gas-phase reaction WCl6⁻ → WCl5⁻ + Cl; ωB97M-V//ωB97X-D3(BJ) (remark: not checked against measurements); dissociation energy at 0 K 2.72 eV
pristine (001) facet of m-HfO2, Cl atom (bonded to Mo, and to Hf of the surface) of intact adsorbed MoO2Cl2, surface concentration Γ = 0.95 nm⁻²; r2SCAN ΔSCF on r2SCAN+rVV10 geometries (remark: not checked against measurements; the surface is metastable, as it has a lower form; partly dissociated, with a bond stretched by over 18%; at best metastable, as a reacted form is lower; a bond of the surface opens); Cl 2p3/2 BE shift (reference: Cl attached to Mo in MoO2Cl2 vapor) -2.73 eV; initial-state component of the Cl 2p3/2 binding energy shift with respect to Cl bound to Mo in gaseous MoO2Cl2 -1.48 eV; core-hole screening part of the Cl 2p3/2 CLS relative to Cl bonded to Mo in an isolated MoO2Cl2 molecule -1.25 eV
the reaction CH3CNC* → CH2CNC* + H* on Rh(111); harmonic transition-state theory on r2SCAN+rVV10//rev-vdW-DF2 (remark: the same calculation in rev-vdW-DF2 missed its lab check on barriers; the slab's lower magnetic state isn't used); log10 k_fwd (s⁻¹) at 200 °C 8.0; log10 k_fwd (s⁻¹) at 300 °C 8.7; log10 k_fwd (s⁻¹) at 400 °C 9.2; log10 kb (s⁻¹ per site, unit coverages) at 300 °C 7.3
O at an interstitial site in amorphous Ga-Zn oxide (Ga:Zn = 5:1 at. ratio), at a site where it rests at charge 0 as a peroxide ion, with O bonded to Ga at 1.82 Å, and O bonded to Zn at 1.92 Å, Ga at 1.92 Å; r2SCAN (remark: a learned potential made the glass; not checked against measurements, and a related check on crystals missed; a single hole may be bound too weakly; one site in one model); effective electron correlation energy (U) 0.20 eV
isolated neutral Ga–Os atom pair, lowest-energy state found, zero impact parameter, as a function of c.m. collision energy; scalar-relativistic MP2 (remark: not checked against measurements; lacks spin-orbit coupling, which matters here); turning-point distance for a collision energy of 3 eV 1.754 Å; turning-point distance for a collision energy of 10 eV 1.592 Å; turning-point distance for a collision energy of 100 eV 1.118 Å
clean Mo(110), reaction Mo(C6H6)2 → C12H11Mo* + H* (by C-H scission) at a full inhibitor layer of aniline (bound by aniline → C6H6N* + ½ H2; 2.6 per nm²), less one molecule per cell,, surface cell area 1.54 nm², p = 10 Pa; transition-state theory on rev-vdW-DF2//r2SCAN+rVV10 (remark: not checked against measurements; with estimated vibrations); Arrhenius Ea of the reaction from the adsorbed state at 250 °C 0.40 eV; log10 of the surface reaction rate constant relative to the adsorbed state, k in s⁻¹, T = 250 °C 9.2; log10 of the backward rate constant (s⁻¹) at 250 °C 3.9
exchange reaction WOCl4(g) + Si2H6(g) → WH(O)Cl3(g) + SiH3SiH2Cl(g); r2SCAN-D4//ωB97X-D3(BJ) (remark: not checked against measurements); ΔH_rxn at 298 K 1.6 kJ mol⁻¹
hexagonal GaN, H_i–V_N pair, charge +2, C3v symmetry, atom: the defect's H, with 4 Ga as neighbours; r2SCAN (remark: the H fills the vacancy); largest eigenvalue of the on-site force-constant matrix (all other atoms held fixed) 1.92 eV/Å²; on-site IFC (intermediate axis, other atoms fixed) 1.78 eV/Å²; on-site force constant along the softest direction (all other atoms fixed) 1.71 eV/Å²; harmonic ZPE(H) − ZPE(D) 37 meV